[B2GP-PLYP-D3(BJ)//ωB97X-D3(BJ)] the gas-phase dissociative electron attachment e⁻ + Zn(OH)(iPr-amd) → Zn(OH)⁻ + iPr-amd, iPr-amd: N,N'-diisopropylacetamidinato (remark: not checked against measurements): thermochemical threshold energy at 0 K = 2.36 eV
[r²SCAN+rVV10] clean adatom-covered Ge(111)-(2×2) surface, reaction Ge2H6(g) → GeH3* + GeH3* (dissociative adsorption; GeH3 goes to the Ge adatom and GeH3 to the Ge rest atom) at an adatom and the nearest rest atom (bare Ge and bare Ge), 1.66 nm² surface cell: zero-point correction to the activation barrier (from the adsorbed state) = -0.03 eV, zero-point correction to the transition-state energy (relative to the separated reactants) = -0.03 eV, zero-point correction to the adsorption energy before reaction = 0.01 eV, zero-point correction to the reaction energy (from the separated reactants to the product) = 0.02 eV
[r²SCAN on HSE06 geometries] MgO (Fm3̄m, cubic), N_O defect, charge +2, spin 1/2, about C2v symmetry, nucleus: O with 6 Mg at 2.10 to 2.16 Å, 2.72 Å from the atom with the most spin, mean of 4 alike (remark: this charge is never the stable one; the sign means little, as η is near 1): quadrupole coupling eQVzz/h of ¹⁷O = 0.84 MHz
[DFT-LDA] wurtzite-structure AlN with 16.7% of its cation sites occupied by Gd, (0001) layer biaxially strained by +2%, one Al₄₀Gd₈N₄₈ quasirandom cell, no configurational averaging (remark: the same calculation in r2SCAN+rVV10 missed its lab check): optical permittivity perpendicular to c = 5.24, optical permittivity along c = 5.36
[harmonic transition-state theory on RPBE//rev-vdW-DF2] CH₃CHCH* -> CH₃CCH* + H* on IrSi(011) with Si termination, in the b < a < c setting: log10 of the forward rate constant in s⁻¹ (200 °C) = 3.2, log10 of the forward rate constant in s⁻¹ (300 °C) = 5.0, log10 of the forward rate constant in s⁻¹ (400 °C) = 6.2, log10 of the backward rate constant in s⁻¹ (300 °C, per site at unit coverages) = 5.8
[ωB97X-D3(BJ)] protolytic elimination of HCl from Al(CH₃)₂Cl + HCOOH to form Al(HCOO)(CH₃)₂ in the gas phase: reaction entropy at 298 K and 1 bar = -41.3 J/(mol K), zero-point contribution to the reaction enthalpy = -9.2 kJ/mol
[r²SCAN+rVV10] otherwise H-covered Si(001)-2×1, reaction SiHCl3(g) → SiCl3* + H* (dissociative adsorption) at the two atoms of one dimer (bare Ge and bare Ge), 2.36 nm² cell (remark: this method missed its lab check on barriers): activation barrier (from the adsorbed state) = 0.51 eV, transition-state energy (relative to the separated reactants) = 0.16 eV, reverse barrier = 2.16 eV, overall barrier (largest rise from any state to a later one) = 0.51 eV
[r²SCAN+rVV10] clean Si(001) 2×1, reaction SiH3Cl(g) → SiH2Cl* + H* (dissociative adsorption) at the two atoms of one dimer (bare Si and bare Si), 2.36 nm² surface cell: length of the new Si-Si bond in the product = 2.33 Å, length of the new H-Si bond in the product = 1.49 Å